At the r2SCAN+rVV10 level, Cu2InGaS4 in I-42m shows a K0 of 84 GPa.
According to r2SCAN+U, Ca3Fe12Ti16VO48 in R3 (remark: the magnetic order is undecided) has a maximum atomic magnetic moment μ_max of 3.43 Bohr magnetons, a magnetic polarization J of 0.38 T and a magnetic energy difference ΔE = E_other − EFM (lowest-energy other order) of -2 meV per magnetic atom.